Simulation summary

| Compound | Case | Functional | Remark | Result |
|---|---|---|---|---|
| the gas-phase protolysis SiH2Cl2 + HBr → SiH2BrCl + HCl | - | PW6B95-D3(BJ)//ωB97X-D3(BJ) | the same calculation in ωB97M-V missed its lab check on activation energies | activation enthalpy at 298 K relative to the separated reactants on the singlet surface 135.5 kJ/mol |
| the gas-phase protolysis Rh(EtCp)(chd) + HI → Rh(chd)I + EtCpH | EtCpH: 1-ethylcyclopentadiene, chd: 1,3-cyclohexadiene | PBE0-D3(BJ)//ωB97X-D3(BJ) | the same calculation in ωB97M-V missed its lab check on activation energies; the saddle lies below the separated products | activation enthalpy at 298 K relative to the separated reactants on the singlet surface 31.9 kJ/mol |
| insertion reaction SiH(CH3)3 + GeH2 → CH3GeH2SiH(CH3)CH3 in the gas phase | - | CCSD(T)//ωB97X-D3(BJ) | the same calculation in ωB97M-V missed its lab check on activation energies; its basis overbinds saddles with such heavy atoms, so the barrier is probably too low | activation enthalpy at 298 K relative to the separated reactants on the singlet surface 63.2 kJ/mol |
| gas-phase protolysis Ru(CH3)Cp(CO)2 + HCl → Ru(CH3)Cl(CO)2 + CpH | - | ωB97M-V//ωB97X-D3(BJ) (ωB97X-V for some structures) | this method missed its lab check on activation energies; part of the path wasn't followed, so the barrier may be higher | activation enthalpy at 298 K relative to the separated reactants on the singlet surface 130.0 kJ/mol |
| the gas-phase reaction NiCl2 + H2 → NiHCl + HCl | - | CCSD(T)//ωB97M-V | not checked against measurements; the saddle lies below the separated products; the program warned about an electronic state; a large T1 diagnostic; oxidative addition wasn't searched | single-step enthalpy of the transition state relative to separated reactants at 298 K 119.0 kJ/mol |
| the gas-phase protolysis Sn(CH3O)3(CH3) + CH3OH → Sn(CH3O)4 + CH4 | - | r2SCAN-D4//ωB97X-D3(BJ) | the same calculation in ωB97M-V missed its lab check on activation energies | activation enthalpy at 298 K relative to the separated reactants on the singlet surface 97.1 kJ/mol |
| the gas-phase protolysis Al(CH3)2Cl + (CH3)2NNH2 → Al(CH3N(CH3)NH)(CH3)Cl + CH4 | - | PBE0-D3(BJ)//ωB97X-D3(BJ) | the same calculation in ωB97M-V missed its lab check on activation energies | activation enthalpy at 298 K relative to the separated reactants on the singlet surface -2.8 kJ/mol |
| gas-phase proton-transfer ligand exchange between VOCl3 and CH3CH(CH3)OH forming VO(CH3CH(CH3)O)Cl2 + HCl | - | CCSD(T)//ωB97X-D3(BJ) | the same calculation in ωB97M-V missed its lab check on activation energies; its basis overbinds saddles with such heavy atoms, so the barrier is probably too low | activation enthalpy at 298 K relative to the separated reactants on the singlet surface 25.8 kJ/mol |
| the gas-phase protolysis CrO2Cl2 + HI → CrO2ClI + HCl | - | ωB97M-V//ωB97X-D3(BJ) | this method missed its lab check on activation energies | activation enthalpy at 298 K relative to the separated reactants on the singlet surface 82.6 kJ/mol |
| the gas-phase protolysis Ti(CH3)Cl3 + HN(CH3)2 → Ti(N(CH3)2)Cl3 + CH4 | - | ωB97M-V//ωB97X-D3(BJ) | this method missed its lab check on activation energies | activation enthalpy at 298 K relative to the separated reactants on the singlet surface 59.1 kJ/mol |
| the gas-phase abstraction Nb((CH3)3CN)(N(CH3)2)3 + CH3 → Nb(CH3C(CH2)(CH3)N)(N(CH3)2)3 + CH4 | - | r2SCAN-D4//ωB97X-D3(BJ) | the same calculation in ωB97M-V missed its lab check on activation energies | activation enthalpy at 298 K relative to the separated reactants on the doublet surface 39.0 kJ/mol |
| gas-phase oxygen transfer Rh(C2H4)2(acac) + N2O → RhO(C2H4)2(acac) + N2 | acac: acetylacetonate | r2SCAN-D4//ωB97X-D3(BJ) | the same calculation in ωB97M-V missed its lab check on activation energies; spin-contaminated; a far lower saddle may exist | activation enthalpy at 298 K relative to the separated reactants on the singlet surface 140.8 kJ/mol |
| RuF5 + HN(CH3)2 → Ru(N(CH3)2)F4 + HF (protonolysis, gas phase) | - | r2SCAN-D4//ωB97X-D3(BJ) | the same calculation in ωB97M-V missed its lab check on activation energies; spin-contaminated | activation enthalpy at 298 K relative to the separated reactants on the doublet surface -59.8 kJ/mol |
| the gas-phase ligand exchange SiH2I2 + BBr3 → SiHBrI2 + BHBr2 | - | ωB97M-V//ωB97X-D3(BJ) | not checked against measurements | activation enthalpy at 298 K relative to the separated reactants on the singlet surface 77.8 kJ/mol |
| gas-phase formation of RuClF4 and HF from RuF5 and HCl by protonolysis | - | PBE0-D3(BJ)//ωB97X-D3(BJ) | the same calculation in ωB97M-V missed its lab check on activation energies | 298 K activation enthalpy along the spin-quartet route from the free reactants -59.9 kJ/mol |
| gas-phase reaction Hf(MeCp)2(CH3)2 + SiH(NH2)3 → HfH(MeCp)(CH3)2 + Si(NH2)3(cyclo[C(CH3)CHCHCHCH]) | second reactant: a molecular model of a hydride on nitride; surface modeled: silicon nitride | ωB97M-V//ωB97X-D3(BJ) | not checked against measurements; the saddle lies below the separated products; another of the model's groups binds in the highest saddle, which may lie too low | activation enthalpy at 298 K relative to the separated reactants on the singlet surface 162.5 kJ/mol |
| the gas-phase protolysis SiH2(CH3)(N(CH3)2) + H2 → SiH3N(CH3)2 + CH4 | - | PBE0-D3(BJ)//ωB97X-D3(BJ) | the same calculation in ωB97M-V missed its lab check on activation energies | activation enthalpy at 298 K relative to the separated reactants on the singlet surface 251.3 kJ/mol |
| the gas-phase oxidative addition Pt(CH3)2(cod) + PH3 → PtH(CH3)2(PH2)(cod) | cod: 1,5-cyclooctadiene | PBE0-D3(BJ)//ωB97X-D3(BJ) | the same calculation in ωB97M-V missed its lab check on activation energies | activation enthalpy at 298 K relative to the separated reactants on the singlet surface 75.7 kJ/mol |
| gas-phase abstraction from the tin complex Sn(N(CH3)2)4 by CH3, yielding Sn(CH3NCH2)(N(CH3)2)3 and CH4 | - | PBE0-D3(BJ)//ωB97X-D3(BJ) | the same calculation in ωB97M-V missed its lab check on activation energies | activation enthalpy at 298 K relative to the separated reactants on the doublet surface 13.3 kJ/mol |
| the gas-phase oxidative addition PtCl2(CO)2 + HBr → PtHBrCl2(CO)2 | - | r2SCAN-D4//ωB97X-D3(BJ) | the same calculation in ωB97M-V missed its lab check on activation energies | activation enthalpy at 298 K relative to the separated reactants on the singlet surface 155.0 kJ/mol |
| gas-phase insertion MoCp2Cl2 + SiF2 → Mo(SiClF2)Cp2Cl | - | r2SCAN-D4//ωB97X-D3(BJ) | the same calculation in ωB97M-V missed its lab check on activation energies; spin-contaminated | activation enthalpy at 298 K relative to the separated reactants on the singlet surface 3.8 kJ/mol |
| reaction CuI(g) + SiHCl3(g) → Cu(SiCl3)(g) + HI(g) | - | r2SCAN-D4//ωB97X-D3(BJ) | not checked against measurements; the saddle lies below the separated products | activation enthalpy at 298 K relative to the separated reactants on the singlet surface 16.8 kJ/mol |
| gas-phase oxidative addition IrCp + NH3 → IrH(NH2)Cp | - | r2SCAN-D4//ωB97X-D3(BJ) | the same calculation in ωB97M-V missed its lab check on activation energies; strong spin-orbit coupling is left out | ΔH‡(298 K) relative to separated reactants on the triplet surface -96.1 kJ/mol |
| protolysis of CpRh(C2H4)2 by CH3SH in the gas phase, giving Rh(C2H4)2(CH3S) and cyclopentadiene | - | ωB97M-V//ωB97X-D3(BJ) | this method missed its lab check on activation energies; the saddle lies below the separated products; part of the path wasn't followed, so the barrier may be higher | activation enthalpy at 298 K relative to the separated reactants on the singlet surface 109.6 kJ/mol |
| gas-phase oxidative addition of CH4 to IrCl(CO)2 to form IrH(CH3)Cl(CO)2 | - | CCSD(T)//ωB97X-D3(BJ) | the same calculation in ωB97M-V missed its lab check on activation energies; its basis overbinds saddles with such heavy atoms, so the barrier is probably too low | activation enthalpy at 298 K relative to the separated reactants on the singlet surface 35.1 kJ/mol |
| gas-phase reaction MoH2Cp2 + SiF(OH)(OSiH3)2 → MoH(OSiF(OSiH3)2)Cp2 + H2 | second reactant: a molecular model of a silanol beside a fluoride; surface modeled: silica | ωB97M-V//ωB97X-D3(BJ) | not checked against measurements | activation enthalpy at 298 K relative to the separated reactants on the singlet surface 141.3 kJ/mol |
| the gas-phase protolysis MoCl3F + HF → MoCl2F2 + HCl | - | PW6B95-D3(BJ)//ωB97X-D3(BJ) | the same calculation in ωB97M-V missed its lab check on activation energies | ΔH‡(298 K) relative to separated reactants on the triplet surface 41.5 kJ/mol |
| the gas-phase silylation WO2Cl2 + SiHCl3 → WO2(SiCl3)Cl + HCl | - | PW6B95-D3(BJ)//ωB97X-D3(BJ) | not checked against measurements | activation enthalpy at 298 K relative to the separated reactants on the singlet surface 175.9 kJ/mol |
| gas-phase formation of AlBrCl2 and HCl from AlCl3 and HBr by protonolysis | - | PBE0-D3(BJ)//ωB97X-D3(BJ) | the same calculation in ωB97M-V missed its lab check on activation energies; the saddle lies below the separated products | activation enthalpy at 298 K relative to the separated reactants on the singlet surface -28.4 kJ/mol |
| gas-phase reaction MoCp2 + SiH3NHSiH3 → MoH(N(SiH3)2)Cp2 | second reactant: a molecular model of an imide bridge; surface modeled: silicon nitride | PW6B95-D3(BJ)//ωB97X-D3(BJ) | not checked against measurements | activation enthalpy at 298 K relative to the separated reactants on the singlet surface 27.9 kJ/mol |
| the gas-phase oxidative addition Pt(CH3)2(cod) + H2S → PtH(CH3)2(cod)(SH) | cod: 1,5-cyclooctadiene | ωB97M-V//ωB97X-D3(BJ) | this method missed its lab check on activation energies; part of the path wasn't followed, so the barrier may be higher | activation enthalpy at 298 K relative to the separated reactants on the singlet surface 91.4 kJ/mol |
| gas-phase protolysis Pt(CH3)CpF2 + HF → PtCpF3 + CH4 | - | PW6B95-D3(BJ)//ωB97X-D3(BJ) | the same calculation in ωB97M-V missed its lab check on activation energies | activation enthalpy at 298 K relative to the separated reactants on the singlet surface 202.5 kJ/mol |